First-principles data

We ran GW (G0W0@PBEsol) on InN$_3$ScY (#156) (at the lattice parameters of YScGaN$_3$) and found that its theoretical VBM–CBM gap is 2.01 eV.
When GaB3N2P2 (Pmm2) is calculated with WC (remark: doubtful: it includes the strain energy of another functional's geometry), the ΔH$_f$ is -0.15 eV per atom.